An O atom (of a hydroxyl; neighbours Zn at 2.02 Å (which has 5 O), Zn at 2.08 Å (4 O), In at 2.39 Å (6 O); H at 0.979 Å; 0.98 Å from the defect) at interstitial H (charge +1; as a hydroxyl; nearest metals Zn at 2.4 Å, Zn at 2.5 Å, Zn at 2.5 Å, In at 2.7 Å and Ga at 2.9 Å) in InGaZnO4 in the amorphous state was studied in r2SCAN with half a core hole (remark: such values missed their lab check; a learned potential made the glass), where its oxygen K-edge absorption threshold shift ΔE relative to the same atom in the absence of the defect equals 2.18 eV and its O K-edge XAS spectral centroid relative to that of the same atom in the absence of the defect equals 1.35 eV. Sb(NMe2)3 adsorbed on α-cristobalite SiO2(101) with 4.9 single silanols per nm² (molecular adsorption, coverage 0.61 nm⁻²) was studied in ωB97M-V//r2SCAN+rVV10 (remark: the same calculation in r2SCAN+rVV10 missed its lab check; at best metastable, as a reacted form is lower in r2SCAN+rVV10), where its adsorption energy, defined as E(adsorbate/surface) − E(surface) − E(free adsorbate) equals -1.08 eV.